Calculated properties

Crystal, Space group, System, Method, Remark, Result, measured
strontium lanthanum cobalt nitride SrLaCo2N2, P-4m2, -, PET-OMat-S (machine-learned potential), without LO-TO splitting, maximum zone-center phonon frequency (no LO-TO splitting) 770 cm-1, -
VNi intermetallic, P2_1/m, -0.8% [010] uniaxial strain, SevenNet-l3i5 (machine-learned potential), -, average volume per atom 12 Å3/atom, -
niobium mercury iodide NbHgI4, C2/m, -, r2SCAN+rVV10, -, DOS within ~0.2 eV of EF 0.442 states/eV per atom, -
Pd4AgAl5 intermetallic, P4/mmm, -, DFT (PBEsol), -, calculated bandgap 0.0 eV, -
thallium copper oxide TlCu3O2, P2, -, DFT (r2SCAN), without LO-TO splitting, maximum zone-center phonon frequency (no LO-TO splitting) 732 cm-1, -
MgAuAs, P63mc, -, DFT (r2SCAN), -, average volume per atom 20 Å3/atom, -
Rb3TeF, Pm-3m, +2% (001) biaxial strain, DD-r2SCANH+SOC, -, calculated lowest direct bandgap 3.786 eV, -
NiSbSe, Pmn2_1, -, r2SCAN+rVV10, doubtful: it includes the strain energy of another functional's geometry, ΔEf -0.3 eV atom⁻¹, -
beryllium cadmium zinc sulfide BeCd2ZnS4, R3m, -, DFT (PBEsol), -, orientationally averaged effective hole mass (harmonic average) 0.434 mₑ; isotropic shear modulus μ (Hill approximation) 23.85 GPa; polycrystalline Young's modulus (Hill) 64.17 GPa; c11 96.90 GPa; c12 48.35 GPa, -
strontium gallium nitride SrGaN, P4/nmm, -, DFT (LDA), -, DOS within ~0.2 eV of EF 0.178 states/eV per atom, -
ruthenium silicide Ru5Si, P2/m, -, HSEsol, -, average volume per atom 13 Å3/atom, -
Pd2Cl3F5, Cm, -, PET-MAD-S 1.6 (machine-learned potential), -, B0 44 GPa, -
LiNbO3-type zinc metastannate, R3c, +3% (11-20) biaxial strain, DFT (r2SCAN), -, average volume per atom 12 Å3/atom, -
HgCdC4N4S4, I-4, -, r2SCAN+D4, -, average ε∞ 3.424; mean long-wavelength refractive index 1.850; refractive index difference ne − no -0.208, "refractive index = 1.8069 (single crystal, at 435.8 nm, along c, 293 K)"
Y2Cu2Sn, Cmmm, -, DFT (LDA), -, DOS within ~0.2 eV of EF 0.700 states/eV per atom, -
Sc2GeTe, P6_3/mmc, +3.6% [11-20] uniaxial strain, optPBE-vdW, -, calculated bandgap 0.0 eV, -